Calculated properties

At the LAK on r2SCAN geometries level, an O atom (bonded to 4 Zn; 3.04 Å from the defect) at interstitial H (charge -1; as a hydroxyl; nearest metals Zn at 2.3 Å, Zn at 2.4 Å, Zn at 2.5 Å, In at 2.8 Å and Zn at 3.0 Å) in non-crystalline In-Zn oxide of metal composition In:Zn = 1:2 (remark: such values missed their lab check; a learned potential made the glass; metals trap two of the electrons, and in HSE06 such forms are almost never as stable as charge +1) shows a ¹⁷O quadrupole coupling constant (C_Q) of 2.38 MHz.
At the a collision-limit estimate on ωB97M(2)//PBE0-D3(BJ) level, the gas-phase reaction BiF → Bi + F (remark: not checked against measurements; spin-orbit coupling is treated only roughly) shows a log₁₀ of the upper-bound high-pressure-limit rate coefficient in s⁻¹ at 200 °C of -26.1, a log₁₀ of the upper-bound high-pressure-limit rate coefficient in s⁻¹ at 300 °C of -18.9 and a log₁₀ of the upper-bound high-pressure-limit rate coefficient in s⁻¹ at 400 °C of -13.8.
At the DD-r2SCAN level, Nb at the Al position in sapphire (Al2O3) (lowest-energy configuration for each charge state) (remark: the supercell may bias an open shell's anisotropy; not checked against measurements) shows a gradient of formation energy against tensile biaxial strain, (001) plane, charge +1, p-type limit (EF at VBM) of -185 meV/%, a dE_f/dε for uniaxial stress ∥ [100] (ε > 0 in tension, q = +1, EF = E_VBM, min. over orientations) of -81 meV/% and a maximum strain derivative of the defect formation energy over orientations, uniaxial tension along [100], charge state +1, Fermi level at the VBM of -48 meV/%.
At the r2SCAN+rVV10 level, the etch reaction MgF2(s) + HBr(g) → MgFBr(g) + HF(g) of solid MgF2 (P42/mnm) shows an overall energy of reaction per atom etched of 4.06 eV.